Calculated properties

Formula, Space group, Case, Functional, Result
HfV2WO10, P4, at 10 GPa, DFT (PBEsol), strong-absorption onset (α = 10 μm⁻¹) 3.065 eV; 589 nm refractive index 2.951; extinction coefficient at 589 nm 0.211; 193 nm refractive index 1.995
In₄AlP₄Sb, No. 44, under 4 GPa, MGGAC, strong-absorption onset (α = 10 μm⁻¹) 3.155 eV; reflectance R at λ = 589 nm 26.96 %; 589 nm refractive index 3.158; extinction coefficient at 193 nm 2.625
titanite-type CaGe₂O₅, No. 15, -, hybrid DFT (HSE06), strong-absorption onset (α = 10 μm⁻¹) 5.978 eV; reflectance R at λ = 589 nm 8.454 %; 589 nm refractive index 1.820; extinction coefficient at 589 nm 0.000; 193 nm refractive index 2.125; extinction coefficient at 193 nm 0.216
rhombohedral double perovskite Ba₂BiSbO₆, -, -1% isotropic strain within the (0001) plane, DFT (r2SCAN), strong-absorption onset (α = 10 μm⁻¹) 3.321 eV; reflectance R at λ = 589 nm 15.92 %; 589 nm refractive index 2.328; extinction coefficient at 589 nm 0.000; 193 nm refractive index 2.202; extinction coefficient at 193 nm 0.808
GaAlTe₃, No. 36, -, HSE06+D3(BJ), strong-absorption onset (α = 10 μm⁻¹) 2.488 eV; reflectance R at λ = 589 nm 32.05 %; 589 nm refractive index 3.591; extinction coefficient at 589 nm 0.244; 193 nm refractive index 1.692; extinction coefficient at 193 nm 2.789
Li₃CeSb₂, No. 164, -, DFT (r2SCAN), strong-absorption onset (α = 10 μm⁻¹) 1.370 eV; reflectance R at λ = 589 nm 41.26 %; 589 nm refractive index 3.848; extinction coefficient at 589 nm 1.643; 193 nm refractive index 1.109; extinction coefficient at 193 nm 2.317
MgZnHfO₄, No. 8, -, DFT (PBEsol), strong-absorption onset (α = 10 μm⁻¹) 4.646 eV; reflectance R at λ = 589 nm 11.01 %; 589 nm refractive index 1.993; extinction coefficient at 589 nm 0.000; extinction coefficient at 193 nm 1.142
Ca₃CdO₄, No. 47, -, BLYP, strong-absorption onset (α = 10 μm⁻¹) 3.774 eV; reflectance R at λ = 589 nm 13.56 %; 589 nm refractive index 2.166; extinction coefficient at 589 nm 0.000; 193 nm refractive index 2.143; extinction coefficient at 193 nm 0.848
lanthanum ferrite, No. 99, -, r2SCAN0, strong-absorption onset (α = 10 μm⁻¹) 5.188 eV; reflectance R at λ = 589 nm 13.68 %; 589 nm refractive index 2.174; extinction coefficient at 589 nm 0.000; 193 nm refractive index 2.894; extinction coefficient at 193 nm 0.075
Ga4PAsSb2, Amm2, at 1 GPa, r2SCAN+rVV10, strong-absorption onset (α = 10 μm⁻¹) 1.808 eV; reflectance R at λ = 589 nm 38.86 %; 589 nm refractive index 4.143; extinction coefficient at 589 nm 0.807; 193 nm refractive index 1.127; extinction coefficient at 193 nm 2.560
SbN₉, No. 148, under 2 GPa, rev-vdW-DF2, strong-absorption onset (α = 10 μm⁻¹) 3.211 eV; reflectance R at λ = 589 nm 20.89 %; 589 nm refractive index 2.684; extinction coefficient at 589 nm 0.000; 193 nm refractive index 1.089; extinction coefficient at 193 nm 2.077
Zr2PtS6, P-31m, "+2% biaxial strain in the (0001) plane, other dimensions held", M06-2X, strong-absorption onset (α = 10 μm⁻¹) 4.654 eV; reflectance R at λ = 589 nm 19.70 %; 589 nm refractive index 2.596; extinction coefficient at 589 nm 0.000; 193 nm refractive index 2.293; extinction coefficient at 193 nm 1.466
La₇YO₁₂, No. 6, under 6 GPa, DFT (PBEsol), strong-absorption onset (α = 10 μm⁻¹) 4.014 eV; reflectance R at λ = 589 nm 17.29 %; 589 nm refractive index 2.423; extinction coefficient at 589 nm 0.000; 193 nm refractive index 2.496; extinction coefficient at 193 nm 1.201
M'-lutetium tantalate, -, "+1.5% (010) biaxial strain, out-of-plane dimension fixed", DFT (PBEsol), strong-absorption onset (α = 10 μm⁻¹) 4.485 eV; reflectance R at λ = 589 nm 16.26 %; 589 nm refractive index 2.352; extinction coefficient at 589 nm 0.000; 193 nm refractive index 2.391; extinction coefficient at 193 nm 1.007
orthorhombic perovskite cadmium titanate, No. 62, -, GW (G₀W₀@HSE06), strong-absorption onset (α = 10 μm⁻¹) 4.194 eV; reflectance R at λ = 589 nm 17.09 %; 589 nm refractive index 2.409; extinction coefficient at 589 nm 0.000; 193 nm refractive index 1.728; extinction coefficient at 193 nm 1.304
Ba₂CoZnO₂S₂, No. 156, lattice fixed to that of Sr₂CoZnO₂S₂, B3PW91, strong-absorption onset (α = 10 μm⁻¹) 3.605 eV; reflectance R at λ = 589 nm 13.51 %; 589 nm refractive index 2.162; extinction coefficient at 589 nm 0.000; 193 nm refractive index 2.665; extinction coefficient at 193 nm 0.390